Simulation summary

According to PBEsol on r2SCAN geometries, Ge solute in tetragonal Al2Cu in #140 (chemical potentials bounded by the elemental phases or spontaneous vacancy formation, competing compounds not considered) (remark: the same calculation in r2SCAN missed its lab check) has an equilibrium activation energy for diffusion by the Al vacancy mechanism, relative to its most stable site (Cu-rich limit) of 1.88 eV and a Q (V_Al mechanism, equilibrium, Al-rich, from the most stable site) of 2.14 eV.
At the PBEsol on r2SCAN geometries level, Mo solute in cubic ScAl3 in #221 (chemical potentials bounded by the elemental phases or spontaneous vacancy formation, competing compounds not considered) (remark: the same calculation in r2SCAN missed its lab check) shows a Q (V_Al mechanism, equilibrium, Al-rich, from the most stable site) of 4.51 eV and an equilibrium activation energy for diffusion by the Al vacancy mechanism, relative to its most stable site (Sc-rich limit) of 2.76 eV.